Calculated properties

compound & space group & system & functional & remark & result \\
\hline
wurtzite aluminum nitride & - & S_N defect, charge 0, spin 1/2, about Cs symmetry, nucleus: S with 4 Al at 2.21 to 2.31 Å, part of the defect, 2.31 Å from the atom with the most spin & PBEsol on HSE06 geometries & - & quadrupole coupling constant (QCC) eQV_zz/h for sulfur-33 1.21 MHz; integrated spin magnetization in the atom's Voronoi volume 0.001 electrons \\
monoclinic HfO2 & P21/c & S on O's site next to S on O's site, charge +1, spin 1/2, on the O site with 3 Hf at a mean 2.08 Å and the O site with 3 Hf at a mean 2.08 Å, about C1 symmetry, nucleus: S with 3 Hf at 2.42 to 2.60 Å, 1 S at 2.54 Å and 4 O at 2.60 to 2.78 Å, part of the defect and with the most spin & HSE06 & this charge is never the stable one & quadrupole coupling constant (QCC) eQV_zz/h for sulfur-33 -25.3 MHz; asymmetry parameter of the electric-field-gradient (EFG) tensor 0.25; integrated spin magnetization in the atom's Voronoi volume 0.474 electrons; N_s↑ − N_s↓ in the atom's PAW sphere 0.012 electrons; p-orbital spin population in the atom's PAW sphere 0.329 electrons; d-projected spin magnetization within the atom's PAW sphere 0.002 electrons \\